Calculated properties

## Zr2NbRu (P4/mmm)
r²SCAN results
unscreened free-electron (Drude) plasma energy: 5.53 eV
minimum unscreened plasma energy over polarizations: 4.14 eV
lowest plasmon energy: 11.15 eV
plasmonic figure of merit −ε′/ε″ at 633 nm: 0.06
solar energy absorption of an opaque layer: 37 %
visible light transmittance of a 10 nm film: 22 %

## YCuZnSi2 (I-4m2)
r²SCAN results
calculated band gap: 0.00 eV

## CoCu2O5Si (C2/m)
r2SCAN+U shifted to the HSE06 gap results
long-wavelength index of refraction: 1.90
high-frequency dielectric constant: 3.61
n at 589 nm: 1.96
long-wavelength Δn: 0.061
optical birefringence at 589 nm: 0.068
reciprocal dispersive power: 17

## RuTaVW (F-43m)
r²SCAN results
enthalpy of formation: -0.23 eV/atom